Computed values

DFT-PBEsol run on ScInAlN3 (Cm) finished: ΔEf = -1.06 eV per atom
DFT-r2SCAN run on CaCdAl (P6̄2m, no. 189) (remark: doubtful: it includes the strain energy of another functional's geometry) finished: ΔEf = -0.24 eV per atom
SevenNet-l3i5 (machine-learned potential) run on Sc3GaAl4O12 (R3) finished: ΔEf = -3.01 eV per atom
DFT-PBEsol run on AlInGa₂O₆ (Cm, no. 8) finished: ΔEf = -2.08 eV per atom
MACE-MPA-0 (machine-learned potential) run on InAlO₃ (R3, no. 146) finished: ΔEf = -2.32 eV per atom
PET-OMAD-S (machine-learned potential) run on PbGeSi14 (P-42m) finished: ΔEf = 0.09 eV per atom
DFT-PBE run on RuRhGa₂ (P4/mmm, no. 123) finished: ΔEf = -0.50 eV per atom
DFT-r2SCAN run on WMoBi₂I₂ (P6̄m2, no. 187) (remark: doubtful: it includes the strain energy of another functional's geometry) finished: ΔEf = 0.59 eV per atom